Computed values

Task: estimate the LAK on r2SCAN geometries result for an O atom (bonded to 2 In, 1 Ga and 1 Zn; 3.92 Å from the defect) at interstitial H (charge +1; as a hydroxyl; nearest metals In at 2.4 Å, Zn at 2.5 Å, Zn at 2.6 Å, In at 2.6 Å and Ga at 2.7 Å) in InGaZnO4 (amorphous) (remark: such values missed their lab check; a learned potential made the glass).
Answer: quadrupole coupling C_Q of ¹⁷O -2.25 MHz